ωB97X-D3(BJ) predicts that gaseous Ti(OMe)3(OSiMe3)⁺ (doublet, cation of: trimethoxo(trimethylsiloxo)titanium) has a Hirshfeld charge q(Ti) of 0.70 e, a min. Hirshfeld charge, single OCH3 ligand of -0.11 e, a maximum Hirshfeld group charge q(OMe) of an individual methoxo ligand of -0.07 e, a Hirshfeld charge on the trimethylsiloxo ligand of 0.55 e, a spin population (Hirshfeld) of the titanium atom of 0.00 and a net Hirshfeld spin per methoxy fragment of 0.